Al2Ga3Sb5 (space group #5), (1 0 0) surface, 19.4 Å film | hybrid DFT (HSE06) | IP 5.19 eV
AsCuSe2 (space group #33), (1 0 0) surface, 11.4 Å film | DFT (PBEsol) | IP 4.87 eV
RhAsTe (space group P213), (001) surface, 15.4 Å film | DFT (r2SCAN) | IP 4.99 eV
Al3B2P4As (space group Cm), (010) surface, 5.3 Å film | r²SCAN+D3(BJ) | IP 5.43 eV
Li3AcBi2 (space group P-3m1), (11-20) surface, 7.1 Å film | hybrid DFT (HSE06) | IP 4.15 eV
CdPb2S3 (space group #44), (1 0 0) surface, 10.6 Å film | DFT (PBEsol) | IP 4.42 eV
InP, (1 1 0) surface, 10.4 Å film | mBEEF | IP 5.63 eV; vs lab value: ionisation energy 5.69 eV (zincblende, (110) face, 300 K, photoemission)
CMgN2 (space group #122), (1 1 0) surface, 6.3 Å film | vdW-DF2 | IP 6.67 eV